Computed values

Crystal; Space group; System; Theory; Remark; Density of states N(E) averaged over approximately EF ± 0.2 eV [states/eV per atom]; Spin polarization near the Fermi level [%]
MoVS3Te; P3m1; +2.4% biaxial strain in the (0001) plane; PBE+D3(BJ); doubtful: the average over energy may be far from the value at the Fermi level itself, and can even change the other way; 0.401; -60.64